Li (Fm-3m), (001) surface, 4.3 Å film; r2SCAN meta-GGA (remark: doubtful: it includes the strain energy of another functional's geometry); surface energy 0.50 J/m²
SiC (P3m1), (11-20)-oriented surface, 6.2 Å film; non-SCC DFTB (tight binding); surface energy 2.47 J/m² [experimental value: SiC (phase not stated): mean surface energy = 2.8 J/m² (ceramic)]
NiRu (R-3m), (11-20)-oriented surface, 5.2 Å film; DFT (PBE); surface energy 2.54 J/m²
Pb3S2Se (Imm2), (100)-oriented surface, 4.3 Å film; PET-OMAD-S (machine-learned potential) (remark: doubtful); surface energy 0.26 J/m²
MgZn3O4 (P3m1), (11-20) surface, 6.6 Å film; PET-MAD-S 1.6 (machine-learned potential); surface energy 1.25 J/m²
rock-salt TiN (Fm-3m), (001) surface, 14.7 Å film; r2SCAN meta-GGA; surface energy 1.53 J/m²
Mg2YbSb2 (P-3m1), (0001)-oriented surface, 22.2 Å film; MACE-MPA-0+D3(BJ) (machine-learned potential); surface energy 0.82 J/m²
AlGa2As3 (Imm2), (010)-oriented surface, 12.2 Å film; PET-OMAD-S (machine-learned potential); surface energy 0.63 J/m²